Simulation summary

a-InGaZnO$_{4}$ (low density, 5.53 g/cc), O atom (bonded to 4 In; 3.03 Å from the defect) at an O vacancy holding one H (charge +1; as H on metal; the missing O was bonded to 2 In and 1 Ga; nearest metals Ga at 2.0 Å, In at 2.1 Å, In at 2.7 Å, Ga at 3.0 Å and Zn at 3.3 Å); r²SCAN (remark: such values missed their lab check; a learned potential made the glass); electric quadrupole coupling constant C_Q of the O-17 nucleus: -2.20 MHz; EFG tensor asymmetry: 0.35